Simulation summary

When an In atom (bonded to 6 O; 3.34 Å from the defect) at interstitial H (charge -1; as H on metal; nearest metals In at 1.8 Å, In at 1.8 Å, Ga at 3.0 Å, Ga at 3.1 Å and In at 3.3 Å) in amorphous ternary oxide containing indium and gallium in a mole ratio of 2 to 1 is calculated with HSE06 on r²SCAN geometries (remark: such values missed their lab check, which had only other elements; a learned potential made the glass; usually not the lowest form at this charge), the quadrupole coupling constant C_Q of ¹¹⁵In is -132 MHz.

We ran HSE on interstitial Pd in Al2SbAs (P-4m2) (an ordered alloy) (remark: a lower state may be missing; spin-orbit coupling matters here, and is left out; less sure for a partly filled d or f shell; this method missed its lab check) and found that its (+1/0) thermodynamic transition level above the valence band edge is 0.24 eV and its (+1/0) thermodynamic transition level below the conduction band edge is 1.10 eV.

When a C atom (in C2H6N; bonded to 3 H and N; 2.3 Å above the adsorbate-free surface's top heavy atom) of reacted Ti(NMe2)4 (split into C6H18N3Ti (on N and Si) and C2H6N (on Si)) on clean β-Si3N4(0001) surface (coverage 0.67 per nm²) is calculated with PBEsol ΔSCF on r²SCAN+rVV10 geometries (remark: its lab check passed, but had no case like this; the surface is metastable, as it has a lower form; other products may be lower), the C 1s binding energy (referenced to the vacuum level of the adsorbate-free surface, calibrated to one measured line) is 291.00 eV.

When the aqueous reduction [WOF2(OH)(H2O)2] + H⁺ + e⁻ → [WF2(OH)2(H2O)2] is calculated with PBE0-D3(BJ)/SMD//B3LYP-D4 with 12 explicit outer waters (remark: the method's mean absolute error on like measurements is 0.19 V), the E°_red (vs. SHE) is -0.77 V.